| compound | space group | system | method | calculated band-gap energy [eV] | lab value |
|---|---|---|---|---|---|
| LaF3 | P63/mmc | no spin | r²SCAN | 6.77 | LaF3 (P-3c1): band gap 9.7 eV |